{"formula": "gas-phase dissociative electron attachment e⁻ + SnMe2I → SnMe2 + I⁻", "xc": "B2GP-PLYP-D3(BJ)//ωB97X-D3(BJ)", "remark": "not checked against measurements", "thermochemical threshold Eth(0 K) [eV]": -1.05}
{"formula": "gas-phase dissociative electron attachment e⁻ + BH3(SMe2) → BH2(SMe2) + H⁻", "xc": "CCSD(T)//ωB97X-D3(BJ)", "remark": "not checked against measurements", "thermochemical threshold Eth(0 K) [eV]": 3.31}
{"formula": "the gas-phase dissociative ionization e⁻ + TiCp2Cl → TiCpCl⁺ + Cp + 2 e⁻", "xc": "r2SCAN-D4//ωB97X-D3(BJ)", "remark": "not checked against measurements", "thermochemical threshold Eth(0 K) [eV]": 10.34}
{"formula": "ion-pair production in the gas phase (e + VOBr2 → VBr2⁺ + O⁻ + e)", "xc": "B2GP-PLYP-D3(BJ)//ωB97X-D3(BJ)", "remark": "not checked against measurements", "thermochemical threshold Eth(0 K) [eV]": 13.66}
{"formula": "the gas-phase dissociative ionization e⁻ + TeH(vinyl) → Te(vinyl) + H⁺ + 2 e⁻", "xc": "PBE0-D3(BJ)//ωB97X-D3(BJ)", "remark": "not checked against measurements", "thermochemical threshold Eth(0 K) [eV]": 16.22}
{"formula": "dissociative electron ionisation of an isolated RhHCl2 molecule into RhCl2⁺, atomic hydrogen and 2 outgoing electrons", "xc": "ωB97M-V//ωB97X-D3(BJ)", "remark": "not checked against measurements; a ground state's spin is unsure", "thermochemical threshold Eth(0 K) [eV]": 12.58}
{"formula": "the gas-phase dissociative electron attachment e⁻ + SiF3Br → SiF3⁻ + Br", "xc": "B2GP-PLYP-D3(BJ)//ωB97X-D3(BJ)", "remark": "not checked against measurements", "thermochemical threshold Eth(0 K) [eV]": 1.86}
{"formula": "electron-induced heterolysis of gas-phase Cu(N2) into the Cu anion and the N2 cation", "xc": "ωB97M-V//ωB97X-D3(BJ)", "remark": "not checked against measurements; unsure, as CCSD(T) disagrees", "thermochemical threshold Eth(0 K) [eV]": 14.86}
{"formula": "gas-phase dissociative ionization e⁻ + In(OiPr) → In⁺ + OiPr + 2 e⁻", "xc": "r2SCAN-D4//ωB97X-D3(BJ)", "remark": "not checked against measurements", "thermochemical threshold Eth(0 K) [eV]": 9.28}
{"formula": "gas-phase dissociative electron attachment e⁻ + i-Si4H10 → Si(SiH3)3⁻ + H", "xc": "PBE0-D3(BJ)//ωB97X-D3(BJ)", "remark": "not checked against measurements", "thermochemical threshold Eth(0 K) [eV]": 1.00}
{"formula": "the gas-phase dissociative electron attachment e⁻ + WF2 → WF⁻ + F", "xc": "ωB97M-V//ωB97X-D3(BJ)", "remark": "not checked against measurements; a ground state's spin is unsure", "thermochemical threshold Eth(0 K) [eV]": 5.25}
{"formula": "dissociative electron ionisation of an isolated SiS2 molecule into SiS⁺, atomic sulfur and 2 outgoing electrons", "xc": "ωB97M-V//ωB97X-D3(BJ)", "remark": "not checked against measurements", "thermochemical threshold Eth(0 K) [eV]": 13.59}
{"formula": "gas-phase dissociative electron attachment e⁻ + RhCp(SMe2) → RhCp⁻ + Me2S", "xc": "PBE0-D3(BJ)//ωB97X-D3(BJ)", "remark": "not checked against measurements; a ground state's spin is unsure", "thermochemical threshold Eth(0 K) [eV]": 0.74}
{"formula": "electron ionization of gaseous RuH2(CO)4 with neutral loss of RuH2(CO)3 to leave CO⁺ and 2 free electrons", "xc": "B2GP-PLYP-D3(BJ)//ωB97X-D3(BJ)", "remark": "not checked against measurements", "thermochemical threshold Eth(0 K) [eV]": 15.70}
{"formula": "capture of a free electron by vapor-phase PH(CF3) with dissociation to PH⁻ + CF3", "xc": "CCSD(T)//ωB97X-D3(BJ)", "remark": "not checked against measurements", "thermochemical threshold Eth(0 K) [eV]": 1.85}
{"formula": "the gas-phase dissociative ionization e⁻ + [Cu(iPr-amd)]2 → Cu(iPr-amd)⁺ + Cu(iPr-amd) + 2 e⁻", "case": "iPr-amd: N,N'-diisopropylacetamidinato", "xc": "B2GP-PLYP-D3(BJ)//ωB97X-D3(BJ)", "remark": "not checked against measurements", "thermochemical threshold Eth(0 K) [eV]": 11.32}
{"formula": "gas-phase dissociative ionization e⁻ + WO2(OiPr)2 → WO(OiPr)2 + O⁺ + 2 e⁻", "xc": "r2SCAN-D4//ωB97X-D3(BJ)", "remark": "not checked against measurements", "thermochemical threshold Eth(0 K) [eV]": 21.01}
{"formula": "the gas-phase dissociative ionization e⁻ + Zr(OMe)4 → Zr(OMe)3 + OCH3⁺ (rearranged) + 2 e⁻", "xc": "ωB97M-V//ωB97X-D3(BJ)", "remark": "not checked against measurements", "thermochemical threshold Eth(0 K) [eV]": 11.99}
{"formula": "gas-phase dissociative electron attachment e⁻ + InH(NEtMe) → In(NEtMe) + H⁻", "xc": "PBE0-D3(BJ)//ωB97X-D3(BJ)", "remark": "not checked against measurements", "thermochemical threshold Eth(0 K) [eV]": 0.47}
{"formula": "ion-pair production in the gas phase (e + AsOI2 → AsOI⁺ + I⁻ + e)", "xc": "ωB97M-V//ωB97X-D3(BJ)", "remark": "not checked against measurements", "thermochemical threshold Eth(0 K) [eV]": 6.82}
{"formula": "gas-phase ion-pair formation e⁻ + ZrCl2(NMe2)2 → ZrCl2(NMe2)⁺ + NMe2⁻ + e⁻", "xc": "ωB97M-V//ωB97X-D3(BJ)", "remark": "not checked against measurements", "thermochemical threshold Eth(0 K) [eV]": 10.13}
{"formula": "gas-phase dissociative ionization e⁻ + Te(iPr) → Te⁺ + iPr + 2 e⁻", "xc": "B2GP-PLYP-D3(BJ)//ωB97X-D3(BJ)", "remark": "not checked against measurements; a structure keeps a stray imaginary mode", "thermochemical threshold Eth(0 K) [eV]": 10.94}
{"formula": "electron-impact ion-pair formation from gas-phase Si(CF3)Cl giving rearranged Si(CF3)⁺ and Cl⁻", "xc": "PBE0-D3(BJ)//ωB97X-D3(BJ)", "remark": "not checked against measurements", "thermochemical threshold Eth(0 K) [eV]": 7.70}
{"formula": "the gas-phase dissociative ionization e⁻ + PH2(vinyl) → PH2⁺ + C2H3 + 2 e⁻", "xc": "r2SCAN-D4//ωB97X-D3(BJ)", "remark": "not checked against measurements", "thermochemical threshold Eth(0 K) [eV]": 13.31}
{"formula": "gas-phase dissociative electron attachment e⁻ + InCl2(NEt2) → InCl2⁻ + NEt2", "xc": "PBE0-D3(BJ)//ωB97X-D3(BJ)", "remark": "not checked against measurements", "thermochemical threshold Eth(0 K) [eV]": -1.00}
{"formula": "the gas-phase dissociative ionization e⁻ + MoOBr3 → MoOBr2⁺ + Br + 2 e⁻", "xc": "B2GP-PLYP-D3(BJ)//ωB97X-D3(BJ)", "remark": "not checked against measurements", "thermochemical threshold Eth(0 K) [eV]": 11.69}
{"formula": "gas-phase DEA reaction InF2Br + e⁻ → InFBr⁻ + F", "xc": "r2SCAN-D4//ωB97X-D3(BJ)", "remark": "not checked against measurements", "thermochemical threshold Eth(0 K) [eV]": 1.22}
{"formula": "gas-phase dissociative ionization e⁻ + SnMe3Et → SnMe2Et + CH3⁺ + 2 e⁻", "xc": "B2GP-PLYP-D3(BJ)//ωB97X-D3(BJ)", "remark": "not checked against measurements", "thermochemical threshold Eth(0 K) [eV]": 12.69}
{"formula": "gas-phase ion-pair formation e⁻ + TiCp2 → TiCp⁺ + Cp⁻ + e⁻", "xc": "ωB97M-V//ωB97X-D3(BJ)", "remark": "not checked against measurements", "thermochemical threshold Eth(0 K) [eV]": 8.50}
{"formula": "H⁺ fragment ion production via e⁻ + GeH3 → GeH2 + H⁺ + 2e⁻ in the gas phase", "xc": "ωB97M-V//ωB97X-D3(BJ)", "remark": "not checked against measurements", "thermochemical threshold Eth(0 K) [eV]": 15.81}
{"formula": "gas-phase ion-pair process e⁻ + MoO2(NH2) → MoO2⁺ + NH2⁻ + e⁻", "xc": "PBE0-D3(BJ)//ωB97X-D3(BJ)", "remark": "not checked against measurements", "thermochemical threshold Eth(0 K) [eV]": 12.27}
{"formula": "capture of a free electron by vapor-phase P(NCO)3 with dissociation to P(NCO)2⁻ + NCO", "xc": "PBE0-D3(BJ)//ωB97X-D3(BJ)", "remark": "not checked against measurements", "thermochemical threshold Eth(0 K) [eV]": 1.95}